First-principles data

compound & system & method & remark & result \\
\hline
single Pt-for-Si substitution 0.7 Å under the mixed Si–Ti termination of TiSi(210) & cell axes ordered b < c < a & rev-vdW-DF2 & - & z(Pt) − z(top atoms of clean surface) -0.76 Å; Pt offset from the lattice site 0.11 Å; nearest Pt–Si separation 2.44 Å; nearest Pt–Ti separation 2.48 Å; QTAIM charge of Pt -1.85 e; maximum relaxation distance of any host atom 0.08 Å \\
Si-terminated C49-TiSi$_{2}$(021) with Pt in place of one Si atom 5.4 Å below the surface & a shortest, c intermediate, b longest axis & rev-vdW-DF2 & the real surface would probably be partly covered by its own adatoms & z(Pt) − z(top atoms of clean surface) -5.44 Å; Pt offset from the lattice site 0.11 Å; nearest Pt–Si separation 2.39 Å; nearest Pt–Ti separation 2.67 Å; QTAIM charge of Pt -1.59 e; maximum relaxation distance of any host atom 0.15 Å \\
Pt_Ru in Ru(10$\bar{1}$1) (site depth 0.3 Å) & - & rev-vdW-DF2 & - & z(Pt) − z(top atoms of clean surface) -0.20 Å; Pt offset from the lattice site 0.10 Å; nearest Pt–Ru separation 2.65 Å; QTAIM charge of Pt -0.50 e; maximum relaxation distance of any host atom 0.04 Å \\